DFT results

C_O in a stack of (010)-oriented m-HfO2 between (001)-oriented TiN electrodes (in the m-HfO2 dielectric, 9.3 Å from the terminating plane of the electrode at interface 1, first shell of 3 Hf, density per area 9.4×10¹³ cm⁻²) was studied in HSE06 (remark: one site in one model; includes a wider rearrangement of the stack; a lone defect's would differ; not checked against measurements), where its E_form at the electrode E_F vs. graphite and molecular O2 equals 6.80 eV.